{"formula": "Co", "sg": "P63/mmc", "case": "(3-1-20) surface, unreconstructed, terrace ending in a close pair of planes, vicinal to (10-10), lowest-energy edge termination in PBEsol, whose least coordinated atom is Co with 7 neighbours", "xc": "RPBE on rescaled PBEsol geometries", "remark": "not checked against measurements", "surface energy [J/m^2]": 2.18, "experiment": "Co (phase not stated): mean surface energy = 2.282 J/m² (high temperature, printed temperature unit doubtful)"}
{"formula": "a free-standing (101) film of 8 cation layers cut from monoclinic (P21/c) Hf0.5Zr0.5O2", "case": "Hf and Zr in alternate planes, with 3 H2O taken up on each face per 41 Å² cell", "xc": "r²SCAN+rVV10", "remark": "this method missed its lab check", "surface energy (mean of both faces, relative to the crystal and free H2O at 0 K) [J/m^2]": 0.08, "adsorption energy per H2O relative to the bare film (negative if favorable) [eV]": -1.654}
{"formula": "a free-standing (211) film of 5 cation layers cut from antipolar orthorhombic (Pbca) HfO2", "case": "indexed on a 10.0 × 5.2 × 5.0 Å cell, with 4 × (O replaced by NH) on each face per 89 Å² cell", "xc": "one-shot HSE06 on r²SCAN+rVV10 orbitals and geometries", "remark": "not checked against measurements", "surface energy (mean of both faces, relative to the crystal and free NH3 and H2O at 0 K) [J/m^2]": 1.94, "relative energy ΔE with the bulk m-phase (P21/c) and isolated NH3 and H2O at 0 K as reference states [meV per cation]": 598.3, "E(parent bulk) − E(monoclinic P21/c bulk) [meV per cation]": 56.9, "substitution energy relative to the clean slab, per O replaced by NH, with NH3 as reactant and H2O as by-product (negative if exothermic) [eV]": 0.978}
{"formula": "c-CeO2(110) (fluorite, Fm-3m, free-standing slab, 8 cation layers)", "case": "replacement of 3 O by 2 N at an areal density of 1 per 42 Å² on each face", "xc": "PBEsol on r²SCAN+rVV10 geometries", "remark": "not checked against measurements", "surface energy (mean of both faces, relative to the crystal and free NH3 and H2O at 0 K) [J/m^2]": 3.01, "energy relative to the bulk cubic (fluorite, Fm-3m) phase and free NH3 and H2O at 0 K [meV per cation]": 976.8, "total energy change from the clean film per replacement of 3 O by 2 N, with NH3 uptake and H2O release (exothermic if negative) [eV]": 4.814, "absolute vacuum-level difference between the two surfaces [eV]": 0.00}
{"formula": "polar o-phase (Pca21) ZrO2 (010) film with 6 layers of metal ions and vacuum on both sides", "case": "clean (1×2) slab, [001] polar axis", "xc": "r²SCAN+rVV10", "remark": "not checked against measurements; it may have no barrier to the lower form; only metastable", "surface energy (mean of both faces) [J/m^2]": 2.08, "total energy relative to the bulk m-phase (P21/c) [meV per cation]": 613.6, "ΔE above the lowest-energy configuration found for the same film [meV per cation]": 75, "absolute vacuum-level difference between the two surfaces [eV]": 0.71}
{"formula": "P-3m1 hexagonal La2O3 (10-10) film, free-standing, 4 cation layers", "case": "indices based on a 3.9 × 3.9 × 6.1 Å unit cell, 2×1 supercell, coverage of 2 HF per 48 Å² on each side", "xc": "r²SCAN+rVV10", "remark": "not checked against measurements", "surface energy (mean of both faces, relative to the crystal and free HF at 0 K) [J/m^2]": -0.41, "film energy relative to the bulk hexagonal (P-3m1) phase and free HF molecules at 0 K [meV per cation]": -154.8}
{"formula": "isolated slab of 6 cation layers cleaved from bulk α-Al2O3 (corundum, R-3c) along the (11-20) plane", "case": "both surfaces with 1 × (2 Cl in place of one O) per 36 Å² cell each, indexed to a 4.8 Å × 4.8 Å × 13.0 Å cell", "xc": "LDA on r²SCAN+rVV10 geometries", "remark": "not checked against measurements", "surface energy (mean of both faces, relative to the crystal and free HCl and H2O at 0 K) [J/m^2]": 1.67, "energy referenced to the bulk α phase (corundum structure, space group R-3c) and free HCl and H2O molecules at 0 K [meV per cation]": 307.8, "surface reaction energy for HCl on the bare film, per O swapped for 2 Cl with H2O eliminated (negative if downhill) [eV]": -1.641, "absolute vacuum-level difference between the two surfaces [eV]": 0.00}
{"formula": "free-standing SnO2(110) thin film (rutile, P42/mnm, 4 cation layers)", "case": "2×1 supercell of 43 Å², on each face 1 O sites each replaced by 2 F", "xc": "LDA on r²SCAN+rVV10 geometries", "remark": "not checked against measurements", "surface energy (mean of both faces, relative to the crystal and free HF and H2O at 0 K) [J/m^2]": 0.57, "energy with respect to rutile-structured (P42/mnm) bulk and isolated gas-phase HF and H2O at 0 K [meV per cation]": 192.7, "surface reaction energy for HF on the bare film, per O swapped for 2 F with H2O eliminated (negative if downhill) [eV]": -2.070, "absolute vacuum-level difference between the two surfaces [eV]": 0.00}